At the r2SCAN level, Co replacing Al in AlN (net magnetization 3 μB (q = -1), 2 μB (q = -2)) (remark: such energies were too low in their lab check) shows a vertical photoionization energy (electron release from charge -2) of 0.87 eV and a vertical emission energy if radiative (hole capture at charge -2) of 4.04 eV.
At the DD-r2SCAN level, Sb on Hf's site in HfSiO4 (I41/amd) (net spin 1 μB at charge -4 and 0 μB at charge -5) (remark: one charge is never the lowest (negative U); it has rearranged away from the named sites; an unsure charge correction; such values missed their lab check) shows a vertical photoionization energy (electron release from charge -5) of 2.60 eV, a vertical emission energy if radiative (hole capture at charge -5) of 5.99 eV and a vertical photoionization energy (hole release from charge -4) of 8.56 eV.
According to HISS, W replacing Hf neighboring Si replacing Hf in monoclinic HfO<sub>2</sub> (P2<sub>1</sub>/c) (spin-polarized, total moment 2 μB at charge state 0 and 1 μB at charge state -1, not the lowest-energy structure but a metastable one at charge state -1) (remark: such values missed their lab check) has a vertical photoionization energy (electron release from charge -1) of 1.86 eV.
At the HISS level, substitutional Bi neighboring substitutional Bi in Si (net magnetization 1 μB (q = +1), 0 μB (q = 0)) (remark: one charge is never the lowest (negative U); it has rearranged away from the named sites; the pair isn't bound at some charges; such values missed their lab check) shows a vertical photoionization energy (electron release from charge 0) of 0.74 eV and a vertical emission energy if radiative (hole capture at charge 0) of 0.67 eV.
According to DD-r2SCAN, interstitial H in ZnTe (F-43m) (net spin 1 μB at charge 0 and 0 μB at charge -1) (remark: one charge is never the lowest (negative U); such values missed their lab check) has a vertical photoionization energy (hole release from charge 0) of 2.49 eV.
According to HISS, a H interstitial neighboring a F interstitial in bixbyite In<sub>2</sub>O<sub>3</sub> (net magnetization 1 μB (q = +1), 0 μB (q = 0)) (remark: the host also self-traps holes; such values missed their lab check) has a vertical photoionization energy (hole release from charge +1) of 1.97 eV.
At the HISS level, C replacing B in c-BN (net magnetization 0 μB (q = +1), 1 μB (q = 0)) (remark: one charge is never the lowest (negative U); such values missed their lab check) shows a vertical photoionization energy (electron release from charge 0) of 3.20 eV and a vertical emission energy if radiative (hole capture at charge 0) of 3.45 eV.
At the DD-r2SCAN level, a B interstitial in α-quartz SiO<sub>2</sub> (spin-polarized, total moment 0 μB at charge state -1 and 1 μB at charge state -2, not the lowest-energy structure but a metastable one at charge state -2) (remark: such values missed their lab check) shows a vertical photoionization energy (electron release from charge -2) of 2.61 eV and a vertical emission energy if radiative (hole capture at charge -2) of 7.97 eV.